DFT results

crystal & space group & case & method & remark & result \\
\hline
MgSe$_{8}$Zn$_{7}$ & F$\bar{4}$3m & Sn$_{\mathrm{Mg}}$ center, ordered phase of the alloy & DD-RSH-CAM & - & ZPL energy for hole capture by the +1 charge state 1.84 eV; reorganization energy for hole capture by the q = +1 defect 0.56 eV; ⟨ħω⟩ (h⁺ capture, initial q = +1) 23 meV; Huang–Rhys factor (lower bound) for hole capture in the +1 charge state 24.2; crossing-point barrier for nonradiative multiphonon hole capture by the center in charge state +1 0.74 eV; luminescence peak if a centre of charge +1 captures a hole radiatively 1.28 eV \\
Al$_{7}$InN$_{8}$ & Cm & B$_{\mathrm{In}}$ center, ordered phase of the alloy & r2SCAN with HSE06 band edges + a polaron self-interaction correction & - & E$_{ZPL}$ (electron capture, initial charge +1) 3.66 eV; E$_{rel}$ (e⁻ capture at q = +1) 1.21 eV; average phonon energy for electron capture in charge state +1 59 meV; lower limit of the Huang-Rhys parameter for electron capture at q = +1 20.6; classical barrier for electron capture by multiphonon emission at a center of charge +1 1.25 eV; emission bandwidth at 300 K for electron capture by a center of charge +1 0.69 eV \\
zinc-blende ZnS & F-43m & As on Zn's site & DD-RSH-CAM & - & ZPL energy for hole capture by the 0 charge state 2.43 eV; reorganization energy for hole capture by the q = 0 defect 0.91 eV; ⟨ħω⟩ (h⁺ capture, initial q = 0) 21 meV; Huang–Rhys factor (lower bound) for hole capture in the 0 charge state 44.2; crossing-point barrier for nonradiative multiphonon hole capture by the center in charge state 0 0.63 eV; luminescence peak if a centre of charge 0 captures a hole radiatively 1.52 eV \\
rhombohedral BaO$_{3}$Ti & R3m & vanadium atom occupying a Ti lattice site & DFT-HSE06 & this method missed its lab check on levels & ZPL energy for hole capture by the 0 charge state 2.27 eV; reorganization energy for hole capture by the q = 0 defect 1.24 eV; ⟨ħω⟩ (h⁺ capture, initial q = 0) 70 meV; Huang–Rhys factor (lower bound) for hole capture in the 0 charge state 17.6; crossing-point barrier for nonradiative multiphonon hole capture by the center in charge state 0 0.21 eV; luminescence peak if a centre of charge 0 captures a hole radiatively 1.03 eV \\